* MgP4O8 [P-1]: MACE-MPA-0 (machine-learned potential) volume per atom 14.7 Å³ per atom
* C10H6Cl2AuI4N2 [P-1]: rVV10 volume per atom 17.6 Å³ per atom